Computed values

Within RPBE, the (112) surface plane of tetragonal Sn2InAgBa (I4mm, no. 107) is found to have an adsorption energy of C by RPBE of 4.13 eV. The (301) surface plane of tetragonal Pd8Fe (I4/mmm, no. 139) was studied in RPBE, where its adsorption energy of C by RPBE equals 2.51 eV. Within RPBE, the (110) surface of chalcopyrite AgInSe2 (I-42d) (remark: relaxed again to a volume 10% larger than its try's) is found to have an adsorption energy of C by RPBE of 5.16 eV. The (001) surface of Sr2Nb5O9 (P4/mmm) was studied in RPBE, where its adsorption energy of C by RPBE equals 2.92 eV. The (110) surface plane of tetragonal MgK2GeTe4 (I-42m, no. 121) was studied in RPBE (remark: relaxed again to a volume 15% larger than its try's), where its adsorption energy of C by RPBE equals 4.77 eV. The (001) surface plane of tetragonal Zn2La4O (I4/mmm, no. 139) was studied in RPBE, where its adsorption energy of C by RPBE equals 2.67 eV. Within RPBE, hexagonal Zn3Au2Na (P6/mmm, no. 191) (remark: relaxed again to a volume 9% larger than its try's) is found to have an adsorption energy of C by RPBE of 3.61 eV. Within RPBE, the (114) surface of Fe5Ga2Si (I4/mmm) (slab: large) is found to have an adsorption energy of C by RPBE of 2.19 eV, an adsorption energy of O by RPBE of -0.22 eV and an adsorption energy of C less that of O by RPBE of 2.41 eV. The (001) surface plane of tetragonal Ni2HfSi2 (I4/mmm, no. 139) (slab: large) was studied in RPBE, where its adsorption energy of C by RPBE equals 1.76 eV. The (10-11) surface of NbP (P-6m2) was studied in RPBE, where its adsorption energy of C by RPBE equals 2.13 eV. The (10-12) surface plane of trigonal AlCo3Mn2 (P-3m1, no. 164) (slab: large) was studied in RPBE, where its adsorption energy of C by RPBE equals 1.07 eV, its adsorption energy of O by RPBE equals -1.04 eV and its adsorption energy of C less that of O by RPBE equals 2.104 eV. Within RPBE, the (110) surface of Th3Ni3Sn4 (I-43d) (slab: large) is found to have an adsorption energy of C by RPBE of 2.25 eV, an adsorption energy of O by RPBE of -2.05 eV and an adsorption energy of C less that of O by RPBE of 4.30 eV. The (010) surface plane of orthorhombic RhNi2B (Pnma, no. 62) (slab: large) was studied in RPBE, where its adsorption energy of C by RPBE equals 2.05 eV, its adsorption energy of O by RPBE equals -0.38 eV and its adsorption energy of C less that of O by RPBE equals 2.435 eV. Within RPBE, the (100) surface plane of tetragonal InNaTe2 (I4/mcm, no. 140) (remark: relaxed again to a volume 11% larger than its try's) is found to have an adsorption energy of C by RPBE of 4.80 eV. The (0001) surface plane of rhombohedral Zn16AuHo2 (R3m, no. 160) was studied in RPBE (remark: relaxed again to a volume 8% larger than its try's), where its adsorption energy of C by RPBE equals 2.27 eV. Within RPBE, the (110) surface plane of cubic Pd3LaSe4 (Pm-3n, no. 223) is found to have an adsorption energy of C by RPBE of 3.23 eV.